Calculated properties

compound  case  theory  remark  result
unsupported 6-cation-layer HfO2 (110) slab cleaved from the tetragonal P42/nmc phase  indices for (a, b, c) = (3.6, 3.6, 5.2) Å, 1 NH3(ads) per 26 Å² on each side  HSE06 on r²SCAN+rVV10 geometries  this method missed its lab check; it may have no barrier to the lower form; sensitive to the arrangement of H; only metastable; the k-mesh can miss a band edge  ionization energy from the bulk VBM averaged over both surfaces 7.46 eV
α-cristobalite SiO2(101) with 4.9 single silanols per nm², after adding 4.9 HCl per nm²  one impact of a neutral 50 eV Ar atom, incident along the normal, aimed at a point 0.1 Å from the highest Si atom, on a line that passes 1.42 Å from Cl 2.3 Å above the top and 0.07 Å from H 0.8 Å above the top, slab at 0 K, depths below the host's highest atom, negative above it  r²SCAN molecular dynamics  one trajectory, not a mean  projectile depth at 27.3 fs -1.93 Å; projectile depth at 33.3 fs -1.32 Å; projectile depth at 79.1 fs 0.02 Å; projectile depth at 199.3 fs -0.76 Å; projectile depth at 354.4 fs -2.24 Å; projectile depth at 501.3 fs -4.33 Å
Si(001)-2×1 surface without adsorbates  band of the twist of BH2 bonded to Si and Sn (mixed with the bend of SiH bonded to B, two Si and Sn; one mode per cell) at the reacting site after the step BH3(g) → BH2* + H* (at the two atoms of one dimer (bare Si and bare Sn)), cell area 2.4 nm²  r²SCAN+rVV10  the product may have lower forms  fraction of the band's vibrational character from the assigned motion 77 %
clean GaAs(110)  reaction Te(C2H5)2(g) → TeC2H5* + C2H5* (dissociative adsorption; TeC2H5 goes to the Ga atom and C2H5 to the As atom) at two bonded surface atoms (bare Ga and bare As), 1.35 nm² cell  RPBE//r²SCAN+rVV10  not checked against measurements  adsorption energy prior to reaction, negative for binding -0.29 eV; overall reaction energy, from the separated reactants to the product -0.25 eV
Ru(0001)-(2×2) with 0.25 ML of O in hcp sites  C atom (in C8H20N2Si; bonded to 3 H and C; C-C 1.53 Å; one of 5 alike) of reacted SiH2(NHtBu)2 (split into C8H20N2Si (on O and Ru) and 2 × H (on Ru)), adsorption density 0.57 nm⁻²  r²SCAN ΔSCF on r²SCAN+rVV10 geometries  not checked against measurements; other products may be lower  core-level C 1s binding-energy shift (relative to C bonded to 3 H and C in gaseous SiH2(NHtBu)2, after adding the adsorbate-free surface's work function) -0.45 eV; initial-state part of the C 1s shift (relative to C bonded to 3 H and C in gaseous SiH2(NHtBu)2, after adding the adsorbate-free surface's work function) 0.98 eV; final-state (screening) part of the C 1s shift (relative to C bonded to 3 H and C in gaseous SiH2(NHtBu)2, after adding the adsorbate-free surface's work function) -1.43 eV
a 4-atom Sn cluster on TiN(111), with a full layer of O in the places of the next N  lowest flat-lying form  r²SCAN+rVV10  an idealized termination  shortest Sn-Sn distance in the cluster 3.00 Å; nearest-neighbour distance to surface O 2.20 Å; overall charge state of the cluster from Bader charge analysis 1.67 e; Hirshfeld net spin population N↑ − N↓ of the cluster 0.0 μ_B; adhesion energy from a single-point free-cluster reference at the supported geometry (positive if bound) 3.12 eV
one H2 molecule on free-standing monolayer 1H-MoS2 with a vacancy of one Mo and three of its S neighbours (cut from the upper face)  upper-face physisorption minimum  r²SCAN+rVV10  the defect has reconstructed, with an atom moved to another site  height of its centre of mass above the sheet's mid-plane 3.26 Å; in-plane distance from the molecule's centre of mass to the defect centre 1.78 Å; molecular-axis tilt from the membrane normal 81 degrees; net molecular charge (Bader) 0.00 e; shortest H(molecule)–S(sheet) distance 3.25 Å; shortest H(molecule)–Mo(sheet) distance 3.74 Å